Simulation summary

r2SCAN predicts that Heusler Cu2ZrAl [Fm-3m] has a total magnetic moment per atom of 0.00 μ_B/atom. r²SCAN+rVV10 predicts that TiBr₃ [P6₃/mcm] has a ρ of 4.19 g/cm3, an E_hull (compound itself excluded from the hull) of 100 meV atom⁻¹ and a cohesive energy of the solid of 3.68 eV per atom. In the lab, TiBr3 (phase not stated) shows a cohesive energy of 3.41 eV per atom (heats of formation). In the lab, TiBr3 (rhombohedral, R-3) shows a density of 4.24 g/cm³ (X-ray diffraction). r²SCAN+rVV10 predicts that K₂CuPtCl₆ [P2₁] has a ρ of 3.66 g/cm3, an E_hull (compound itself excluded from the hull) of 59 meV atom⁻¹ and a cohesive energy of the solid of 3.34 eV per atom. r²SCAN+rVV10 predicts that KLa2Ru2Cl2 [Amm2] has a ρ of 5.19 g/cm3, an E_hull (compound itself excluded from the hull) of 37 meV atom⁻¹, a cohesive energy of the solid of 4.92 eV per atom and a DOS at EF of 0.48 per eV per atom.